First-principles data

Tm2Ir2Cu (Immm) by r2SCAN (remark: 4f levels left out) => calculated band gap 0.0 eV
BeCdGe2As4 (I-4) by HSE06 => calculated band gap 1.0 eV
CrB-type YGe, (001) surface plane by r2SCAN => work function 3.2 eV
tetragonal Y4Ge2N (I4/mmm) by r2SCAN => shear modulus 53 GPa, Young's modulus 132 GPa
trigonal BaMg2P2 (P-3m1) by HSE06 => energy of formation -1.1 eV/atom
tetragonal MgGeP2 (I-42d) by HSE06 => energy of formation -0.4 eV/atom
orthorhombic Lu2ZrO5 (Cmcm), point defect V_O^{0} by HSE06 => change of the net moment by a vacancy 0.00 μB
InAl3Sb4 (P-43m), Cr on In's site by the study of a defect (r²SCAN+rVV10, against HSE06's band edges) => defect's formation energy in mid-gap, under the growth that favours it 1.50 eV
orthorhombic CsIn3O5 (Pnma), (101) surface plane by the study of adsorption in HSE06+D4 (starting from r²SCAN's structures) => adsorption energy of CO by HSE06+D4 -0.30 eV
orthorhombic Nb2Pd (Fmmm), (001) surface plane by RPBE => adsorption energy of C by RPBE 0.578 eV, adsorption energy of CH3 by RPBE 0.31 eV, adsorption energy of C less that of CH3 by RPBE 0.26 eV
Hf3Co2In3 (P-62m) by r2SCAN => largest atomic moment 1.21 μB, magnetisation 0.00 T, size of the spin polarisation at Fermi level 0.00 %, lead of parallel spins over the best other order -78 meV per magnetic atom
YCuAsO (P4/nmm) by HSE06 => volume 16 Å³/atom